- tetragonal AlGe₂TaO₆ (No. 123): SevenNet-l3i5 (machine-learned potential) mean atomic volume 12 Å³/atom
- tetragonal Li₂PbSn (No. 123), +3% uniaxial strain parallel to [110]: vdW-DF-cx (remark: doubtful: the k-mesh, or the interpolation on it, may be too coarse) N(E) within ~0.2 eV of E_F 0.378 states/eV per atom, Fermi velocity averaged over the Fermi surface 10.21 10⁵ m/s
- rhombohedral ordered Sn₀.₅Ge₀.₅S (No. 166): HSE03 (remark: doubtful: the step to a band edge, which was taken from another method's bands, may not hold here) computed band gap 0.0 eV
- rhombohedral W₃Mo₃Co₇ (No. 160), +3% uniaxial strain parallel to [0001]: DFT (LDA) N(E) within ~0.4 eV of E_F 1.184 states/eV per atom, DOS spin polarization near E_F -3.36 %, max. atomic spin moment m_s 0.762 μB
- InAl3Sb2As2 (Amm2), on the lattice of GaAl3Sb2As2: PBE0 computed band gap 1.8 eV
- trigonal GePbC (No. 156): MACE-MPA-0 (machine-learned potential) elastic stiffness coefficient c44 2.82 GPa
- orthorhombic Ti₃Nb₂N₅ (No. 71), under biaxial strain of +2% in the (001) plane, other dimensions fixed: DFT-r2SCAN average nearest-neighbor distance ⟨d_NN⟩ 2.154 Å, minimum first-shell distance around N 2.137 Å, longest N–X distance (X = first-shell neighbor) 2.234 Å
- tetragonal Ca₂H₂ClBr (No. 99), (001) biaxial strain, ε = -3%: r2SCAN+D3(BJ) mean atomic volume 18 Å³/atom
- monoclinic Ti₄V₃N₇ (No. 12), ε = +2% along [100], all other strain components zero: DFT-r2SCAN N(E) within ~0.4 eV of E_F 0.474 states/eV per atom, strain energy 5.701 meV/atom, uniaxial normal stress (compression negative) 9.979 GPa
- monoclinic ordered Sn₀.₁₂₅Si₀.₈₇₅ (No. 6), (100) biaxial strain, ε = +0.75%: DFT-PBE strain energy 1.469 meV/atom, mean in-plane stress (negative in compression) 1.404 GPa
- trigonal Bi₃Te₂S (No. 164), (0001) biaxial strain, ε = -2.4%: DFT (LDA) (remark: doubtful: the gap is so narrow that the bands may be crossed or inverted) computed lowest direct bandgap 0.181 eV
- tetragonal Sr₂SnTiO₆ (No. 123): PBE+U computed lowest direct bandgap 2.818 eV